First-principles data

Crystal & Space group & System & Theory & Result \\
\hline
Ti2W2CN(100) surface & No. 119 & 4.2 Å slab & optPBE-vdW & density of states within about 0.2 eV of the Fermi level 0.718 states/eV per atom \\
HfAgZn(10-10) surface & No. 189 & 13.4 Å slab & MACE-MPA-0 (machine-learned potential) & surface energy 1.40 J/m2 \\